1. 2H β-gallium monoselenide, at 2 GPa: r²SCAN+D3(BJ) lattice constant a 3.714 Å, lattice constant c 15.55 Å, density 5.315 g/cm³, mean distance to the nearest neighbour 2.424 Å, shortest distance from Ga to its first shell of neighbours 2.410 Å, longest distance from Ga to its first shell of neighbours 2.439 Å [experiment: GaSe (P63/mmc) at ambient pressure: a = 3.749, c = 15.907 Å; GaSe (hexagonal, P63/mmc) at ambient pressure: density 5.03 g/cm³]
2. KNa2POS3 (Cm): r2SCAN lattice constant a 7.746 Å, lattice constant b 9.555 Å, lattice constant c 5.749 Å, density 2.156 g/cm³, mean distance to the nearest neighbour 2.100 Å, β of the conventional cell 124.3 °
3. ordered Sn0.25Si0.25Ge0.5 (No. 156), at 1.5 GPa: r2SCAN lattice constant a 4.077 Å, lattice constant c 6.774 Å, density 4.973 g/cm³, mean distance to the nearest neighbour 2.481 Å, shortest distance from Ge to its first shell of neighbours 2.450 Å, longest distance from Ge to its first shell of neighbours 2.558 Å
4. MgHfRh4Zn2 (No. 123): r2SCAN lattice constant a 4.343 Å, lattice constant c 6.153 Å, density 10.66 g/cm³, mean distance to the nearest neighbour 2.654 Å
5. Li2O (P42/mnm), -1.2% biaxial strain in the (110) plane: r2SCAN lattice constant a 4.259 Å, lattice constant c 3.024 Å, density 1.810 g/cm³, mean distance to the nearest neighbour 1.877 Å, shortest distance from O to its first shell of neighbours 1.864 Å, longest distance from O to its first shell of neighbours 1.894 Å [experiment: unstrained Li2O (CaF2 type, Fm-3m): density 2.013 g/cm³]
6. CaZnP (No. 12), +3% uniaxial strain along [010]: HSE06 lattice constant a 9.826 Å, lattice constant b 4.195 Å, lattice constant c 6.419 Å, density 3.484 g/cm³, mean distance to the nearest neighbour 2.638 Å, shortest distance from Ca to its first shell of neighbours 2.878 Å
7. FeNi2CuN (P4/mmm): r2SCAN lattice constant a 3.735 Å, lattice constant c 3.747 Å, density 7.967 g/cm³, mean distance to the nearest neighbour 2.023 Å, mean distance from Fe to its 2 nearest neighbours 1.873 Å
8. PdNi2AgSn2 (Cmmm), +1.6% biaxial strain in the (100) plane: r2SCAN lattice constant a 5.383 Å, lattice constant b 9.439 Å, lattice constant c 4.269 Å, density 8.714 g/cm³, mean distance to the nearest neighbour 2.642 Å, shortest distance from Pd to its first shell of neighbours 2.691 Å